compound; symmetry; functional; bulk modulus K [GPa]
Ca₂Y₄Au₄ZnAgIn₆; Imm2; PET-MAD-S 1.6 (machine-learned potential); 69
Be₃SeS₂; C2/m; r²SCAN+D3(BJ); 41
Hf₆VAs₂; P6̄2m; DFT (PBEsol); 136
Ni₇Al; I4/mmm; PET-OMat-S (machine-learned potential); 197
AlGa₃S₄F₄; P3m1; PET-MAD-S 1.6+D3(BJ) (machine-learned potential); 38
CdZn₃S₂Se₂; Cm; PET-OMat-S (machine-learned potential); 57
Ta₂Pd₄AgHg₂; C2/m; PET-OMAD-S (machine-learned potential); 173
WIrRh; P2₁/m; DFT (PBEsol); 347
CdHgZn₂S₄; I4̄; PET-OMAD-S (machine-learned potential); 67
La3As2S; Immm; PET-OMat-S (machine-learned potential); 69
Hf4InC2As; P-6m2; PET-MAD-S 1.6 (machine-learned potential); 139
BaSrLa₈Mg₂; I4/mmm; SevenNet-l3i5 (machine-learned potential); 25
TiCo₈; I4/mmm; DFT (PBEsol); 222
Fe₂Co₃Ge; P3̄m1; PET-OMat-S (machine-learned potential); 169
CaIn₂Ir₄Sn₄; I4̄2m; DFT (PBEsol); 131
SrAu2ZnSn; I-4m2; PET-OMAD-S (machine-learned potential); 69
ZrZn2Sb; I-4m2; DFT (PBEsol); 106
Al₂SiSe; I4̄2d; DFT (PBEsol); 63
TiCrN; P4/nmm; PET-OMat-S (machine-learned potential); 237
CaAlF₆; Fm3̄m; DFT (PBEsol); 61
Sr₃As₂; Immm; DFT (PBEsol); 27
Co₂RuNiCu₃; Amm2; SevenNet-0 (machine-learned potential); 149
WPd₉Zn₂; P4/mmm; PET-MAD-S 1.6 (machine-learned potential); 162
ZrBi; P213; PET-OMAD-S (machine-learned potential); 92